Calculated properties

Within r²SCAN+rVV10, Rb$_{2}$SnP$_{2}$ [Ibam, no. 72] is found to have a density of 3.48 g/cm³, an energy above competing phases of 12 meV/atom and a cohesive energy of 2.92 eV/atom.